DFT results

With r²SCAN, we obtain for the F–vacancy complex (F_O–v_O) in rutile TiO2 (charge state +3) a Bader charge of Ti (one atom 3.4 Å from the defect's centre) of 2.34 e, a Bader charge of O (mean over 2 atoms 3.7 Å from the defect's centre) of -1.17 e, a Bader charge of O (one atom 4.0 Å from the defect's centre) of -1.18 e, a Bader charge of O (one atom 4.4 Å from the defect's centre) of -1.11 e, a Bader charge of O (one atom 4.8 Å from the defect's centre) of -1.14 e and a Bader charge of O (one atom 5.2 Å from the defect's centre) of -1.13 e.

Calculations on a surface Ti atom (bonded to 5 N, and to Cl of the adsorbate; level with the adsorbate-free surface's top heavy atom; one of 2 alike) beside the adsorbed product of the step TiCl4 → TiCl3* + Cl* on bare TiN(100) (coverage 0.86 per nm²) with r²SCAN on r²SCAN+rVV10 geometries (remark: not fully relaxed in its magnetic state; the product may have lower forms) yield a Bader charge of Ti (ground state) of 1.82 e, a Bader charge of Ti (with the core hole, counting its charge) of 1.44 e, a local spin moment of Ti (ground state) of 0.00 μB and a local spin moment of Ti (with the core hole) of -0.20 μB.

Calculations on a surface Ti atom (bonded to 6 Si, and to O, Cl and Mo of the adsorbate; 0.1 Å above the adsorbate-free surface's top heavy atom) beside reacted MoOCl4 (split into Cl2Mo (on Si and Ti), O (on Si and Ti) and 2 × Cl (on Ti)) on clean C54 TiSi2(001) surface (0.64 nm⁻² coverage) with r²SCAN on r²SCAN+rVV10 geometries (remark: the thin slab distorts; the surface is metastable, as it has a lower form; other products may be lower) yield a Bader charge of Ti (ground state) of 1.44 e and a Bader charge of Ti (with the core hole, counting its charge) of 1.04 e.